1. orthorhombic PtK₂ICl₃ (space group Amm2): r2SCAN+rVV10 electron effective mass along c 0.35 m_e, b-axis electron effective mass 0.67 m_e, electron effective mass along a 5.0 m_e
2. tetragonal V₂InCs₂F₇ (space group I4/mmm): r2SCAN+U mean Bader charge on cesium atoms 0.90 e, mean Bader charge on indium atoms 0.94 e, mean Bader charge on vanadium atoms 1.62 e, mean Bader charge on fluorine atoms -0.85 e
3. tetragonal VSiO₉P₂ (space group P4/ncc): hybrid DFT (HSE06) computed minimum direct energy gap 4.32 eV
4. tetragonal Ga₄Pt₃NiCa₂ (space group P4̄m2): DFT (r2SCAN) average Bader volume of Ca 13.5 Å^3, average Bader volume of Ni 15.8 Å^3, average Bader volume of Pt 26.4 Å^3, average Bader volume of Ga 15.0 Å^3